Computed values

ZnCdHg3S2Te3 (space group Pm, No. 6) (+1% equibiaxial strain in (001)) was studied in DFT (PBEsol), where its cell volume per atom equals 29.6 Å^3/atom.
Within rev-vdW-DF2, Sc6SeTe8 (space group P3m1, No. 156) is found to have a cell volume per atom of 28.9 Å^3/atom.
Within DFT (PBEsol), V3Se (space group I-42m, No. 121) (+1.5% [001] uniaxial strain) is found to have a cell volume per atom of 13.4 Å^3/atom.
PtCu5Ti4 (space group P3m1, No. 156) was studied in DFT (PBEsol), where its cell volume per atom equals 13.8 Å^3/atom.